Computed values

[rev-vdW-DF2] MnP-type RhSi(011) (axes b < a < c), Si-terminated, with an atomic Rh adlayer, 1.58 nm² cell (remark: the surface itself rearranges; lies above a mixture of thinner and denser layers in rev-vdW-DF2): Φ at 7.6 adsorbates per nm² = 4.77 eV, mean net charge per adsorbate from Bader analysis, coverage 7.6 per nm² = -0.43 e, Φ at 10.1 adsorbates per nm² = 4.77 eV, mean net charge per adsorbate from Bader analysis, coverage 10.1 per nm² = -0.40 e, Φ at 15.2 adsorbates per nm² = 4.91 eV, mean net charge per adsorbate from Bader analysis, coverage 15.2 per nm² = -0.34 e
[rev-vdW-DF2] adlayer of PtCp on Si-terminated PtSi(011) (axes b < a < c), 1.58 nm² cell (remark: lies above a mixture of thinner and denser layers in rev-vdW-DF2): Φ at 1.3 adsorbates per nm² = 3.95 eV, mean net charge per adsorbate from Bader analysis, coverage 1.3 per nm² = -0.53 e
[rev-vdW-DF2] surface-bound (CH3)3CN on the (110) facet of molybdenum, 1.12 nm² cell (remark: a forced packing, past saturation): Φ at 4.5 adsorbates per nm² = 3.09 eV, mean net charge per adsorbate from Bader analysis, coverage 4.5 per nm² = -0.92 e
[RPBE//r2SCAN+rVV10] initially bare Ir(111), after adsorbing 3.9 H per nm², 0.76 nm² cell (remark: r2SCAN+rVV10 missed its lab check on level shifts): φ = 5.29 eV, Δφ vs. the unmodified surface = -0.06 eV
[rev-vdW-DF2] (CH3)3CN adlayer on the Si-terminated TaSi2(10-12) surface, 1.53 nm² cell (remark: the surface itself rearranges; may be far too high, as forms that rebuild the surface were set aside): Φ at 4.6 adsorbates per nm² = 3.40 eV, mean net charge per adsorbate from Bader analysis, coverage 4.6 per nm² = -1.37 e
[r2SCAN] NiAl [Pm-3m], free-standing 0.42 nm diameter [111] nanowire, 6 atoms per repeat, as Al3Ni3 (remark: this method missed its lab check on elements' work functions): electron work function = 4.22 eV
[rev-vdW-DF2] Pt(111) surface with a layer of adsorbed MeCp ligands, 1.29 nm² cell: Φ at 3.1 adsorbates per nm² = 3.63 eV, mean net charge per adsorbate from Bader analysis, coverage 3.1 per nm² = -0.08 e
[rev-vdW-DF2] CH3 adlayer on the Si-terminated NbSi2(10-12) surface, 1.53 nm² cell (remark: the surface itself rearranges; may be far too high, as forms that rebuild the surface were set aside): Φ at 9.8 adsorbates per nm² = 3.54 eV, mean net charge per adsorbate from Bader analysis, coverage 9.8 per nm² = -0.67 e
[rev-vdW-DF2//r2SCAN+rVV10] Cl-covered RuAl(110) at a coverage of 16.0 Cl atoms/nm², starting from the clean surface, 1.00 nm² cell (remark: a rebuilt layer, which a real surface needn't reach; r2SCAN+rVV10 missed its lab check on level shifts; r2SCAN+rVV10's magnetism here may be an artefact): φ = 7.35 eV, Δφ vs. the unmodified surface = 2.42 eV
[r2SCAN+rVV10] coherently strained Co on Pd(111), 2 monolayers (remark: the slab's magnetism may be an artefact): E_vac − EF = 4.38 eV, nearest-neighbor distance from the first layer to substrate Pd = 2.59 Å, Bader charge q per atom, first atomic layer = 0.21 e, abs(μ_spin) per atom (Hirshfeld, top layer) = 2.01 μ_B, Ed − EF of the surface layer = -1.85 eV
[PBEsol on rescaled r2SCAN geometries] molybdenum monophosphide (MoP) [P-6m2], free-standing 0.8 nm thick (0001) film, 5 atomic layers, both faces Mo-terminated, with 5.5 O atoms/nm² adsorbed in an ordered layer on the top face (remark: this method missed its lab check on elements' work functions): (Φ_top + Φ_bottom)/2 = 4.56 eV
[r2SCAN+rVV10] coherently strained Pd on Zr(0001), 1 monolayer (remark: the slab's magnetism may be an artefact): E_vac − EF = 4.18 eV, nearest-neighbor distance from the first layer to substrate Zr = 2.70 Å, abs(μ_spin) per atom (Hirshfeld, top layer) = 0.00 μ_B, Ed − EF of the surface layer = -2.51 eV
[r2SCAN+rVV10] Co adatom on free-standing graphene with a divacancy, where it lands, in a periodic sheet of 70 atoms: vacuum level on the atom's side minus Fermi level = 4.55 eV
[rev-vdW-DF2] acac adlayer on Ni/Si-terminated NiSi(111), 1.54 nm² cell, acac: acetylacetonate (remark: a forced packing, past saturation): Φ at 3.2 adsorbates per nm² = 3.56 eV, mean net charge per adsorbate from Bader analysis, coverage 3.2 per nm² = -1.84 e
[r2SCAN on rescaled PBEsol geometries] cobalt metal (Co) [P63/mmc], free-standing 0.45 nm diameter [0001] nanowire, 6 atoms per repeat (remark: this method missed its lab check on elements' work functions): electron work function = 4.21 eV
[PBEsol on rescaled r2SCAN geometries] tantalum monoarsenide (TaAs) [I41md], free-standing 1.28 nm diameter [110] nanowire, 36 atoms per repeat, as Ta18As18 (remark: this method missed its lab check on elements' work functions; partly reconstructed from the ideal cut): electron work function = 4.49 eV
[rev-vdW-DF2//r2SCAN+rVV10] initially bare Cu(110), after adsorbing 16.7 H per nm², 0.72 nm² cell (remark: a rebuilt layer, which a real surface needn't reach; r2SCAN+rVV10 missed its lab check on level shifts): φ = 4.75 eV, Δφ vs. the unmodified surface = 0.02 eV
[PBEsol on rescaled r2SCAN geometries] metallic silver (Ag) [Fm-3m], free-standing 1.42 nm thick (111) film, 6 atomic layers (remark: this method missed its lab check on elements' work functions): electron work function = 4.58 eV
[rev-vdW-DF2] adlayer of Cp on Al-terminated γ-TiAl(110), 1.37 nm² cell: Φ at 2.9 adsorbates per nm² = 4.40 eV, mean net charge per adsorbate from Bader analysis, coverage 2.9 per nm² = -0.74 e, Φ at 3.7 adsorbates per nm² = 4.26 eV, mean net charge per adsorbate from Bader analysis, coverage 3.7 per nm² = -0.73 e
[rev-vdW-DF2] CH3* on Al/Co-terminated CoAl(110), 0.91 nm² cell: Φ at 6.6 adsorbates per nm² = 4.19 eV, mean net charge per adsorbate from Bader analysis, coverage 6.6 per nm² = -0.46 e, Φ at 7.7 adsorbates per nm² = 4.26 eV, mean net charge per adsorbate from Bader analysis, coverage 7.7 per nm² = -0.42 e, Φ at 8.8 adsorbates per nm² = 4.28 eV, mean net charge per adsorbate from Bader analysis, coverage 8.8 per nm² = -0.42 e
[RPBE on rescaled r2SCAN geometries] cobalt disilicide (CoSi2) [Fm-3m], free-standing 3.01 nm thick (110) film, 16 atomic layers (remark: this method missed its lab check on elements' work functions): electron work function = 4.75 eV
[rev-vdW-DF2] Me-amd/Al3Sc(111) (Al/Sc-terminated), 2.03 nm² cell, Me-amd: N,N'-dimethylacetamidinate: Φ at 3.4 adsorbates per nm² = 2.31 eV, mean net charge per adsorbate from Bader analysis, coverage 3.4 per nm² = -1.13 e, Φ at 3.9 adsorbates per nm² = 2.09 eV, mean net charge per adsorbate from Bader analysis, coverage 3.9 per nm² = -0.94 e
[rev-vdW-DF2] CO adlayer on the Si-terminated Mo3Si(110) surface, 1.35 nm² cell: Φ at 0.7 adsorbates per nm² = 4.89 eV, mean net charge per adsorbate from Bader analysis, coverage 0.7 per nm² = -0.33 e, Φ at 3.0 adsorbates per nm² = 5.27 eV, mean net charge per adsorbate from Bader analysis, coverage 3.0 per nm² = -0.31 e, Φ at 5.9 adsorbates per nm² = 5.59 eV, mean net charge per adsorbate from Bader analysis, coverage 5.9 per nm² = -0.30 e
[rev-vdW-DF2] an adlayer of atomic Br on Al-terminated Al3Ti(110), 1.4 nm² cell: Φ at 0.7 adsorbates per nm² = 4.45 eV, mean net charge per adsorbate from Bader analysis, coverage 0.7 per nm² = -0.81 e, Φ at 2.9 adsorbates per nm² = 4.71 eV, mean net charge per adsorbate from Bader analysis, coverage 2.9 per nm² = -0.79 e, Φ at 4.3 adsorbates per nm² = 4.84 eV, mean net charge per adsorbate from Bader analysis, coverage 4.3 per nm² = -0.79 e
[RPBE on rescaled r2SCAN geometries] elemental ruthenium (Ru) [P63/mmc], free-standing 1.49 nm thick (0001) film, 7 atomic layers (remark: this method missed its lab check on elements' work functions): electron work function = 4.81 eV
[r2SCAN+rVV10] coherently strained Ru on Mo(100), 2 monolayers (remark: the slab's magnetism may be an artefact): E_vac − EF = 4.53 eV, nearest-neighbor distance from the first layer to substrate Mo = 2.70 Å, Bader charge q per atom, first atomic layer = -0.25 e, abs(μ_spin) per atom (Hirshfeld, top layer) = 0.66 μ_B, Ed − EF of the surface layer = -1.46 eV
[rev-vdW-DF2] adlayer of tmeda on Co/Si-terminated CoSi(100), 1.17 nm² cell, tmeda: tetramethylethylenediamine: Φ at 0.9 adsorbates per nm² = 3.33 eV, mean net charge per adsorbate from Bader analysis, coverage 0.9 per nm² = 0.11 e, Φ at 1.7 adsorbates per nm² = 2.46 eV, mean net charge per adsorbate from Bader analysis, coverage 1.7 per nm² = 0.00 e, Φ at 2.6 adsorbates per nm² = 2.77 eV, mean net charge per adsorbate from Bader analysis, coverage 2.6 per nm² = 0.02 e
[r2SCAN+rVV10] pseudomorphic Ru on Ag(100), 2 monolayers: E_vac − EF = 4.66 eV, nearest-neighbor distance from the first layer to substrate Ag = 2.91 Å, Bader charge q per atom, first atomic layer = 0.04 e, abs(μ_spin) per atom (Hirshfeld, top layer) = 0.87 μ_B, Ed − EF of the surface layer = -1.46 eV
[rev-vdW-DF2] N(CH3)2 adlayer on the Al-terminated Al3Ta(110) surface, 1.4 nm² cell (remark: lies above a mixture of thinner and denser layers in rev-vdW-DF2): Φ at 5.0 adsorbates per nm² = 3.33 eV
[r2SCAN+rVV10] coherently strained Ta on Al(111), 3 monolayers: E_vac − EF = 5.28 eV, nearest-neighbor distance from the first layer to substrate Al = 2.84 Å, abs(μ_spin) per atom (Hirshfeld, top layer) = 0.00 μ_B, Ed − EF of the surface layer = 1.15 eV
[r2SCAN] NiSi2 [Fm-3m], free-standing 1.24 nm thick (111) film, 12 atomic layers, both faces Si-terminated and cut 0.78 Å above the next Ni layer, with 8 F atoms/nm² adsorbed in an ordered layer on the top face (remark: this method missed its lab check on elements' work functions): (Φ_top + Φ_bottom)/2 = 5.58 eV
[r2SCAN+rVV10] pseudomorphic Co on Os(0001), 1 monolayer: E_vac − EF = 4.52 eV, nearest-neighbor distance from the first layer to substrate Os = 2.53 Å, Bader charge q per atom, first atomic layer = 0.11 e, abs(μ_spin) per atom (Hirshfeld, top layer) = 1.91 μ_B, Ed − EF of the surface layer = -1.65 eV